Simulation summary

bare, unpassivated (001) surface of the monoclinic polymorph of HfO2, surface Hf atom (bonded to 4 O, and to Cl of the adsorbate; 0.8 Å below the adsorbate-free surface's top heavy atom) beside reacted Cl2 (split into Cl (on Hf) and Cl (on O)), adsorption density 0.95 nm⁻²
functional: r²SCAN+rVV10
remark: the surface is metastable, as it has a lower form; other products may be lower
shortest Hf-O bond distance: 1.91 Å
max. Hf-O bond distance: 2.17 Å
r(Hf_surf–Cl_ads): 2.38 Å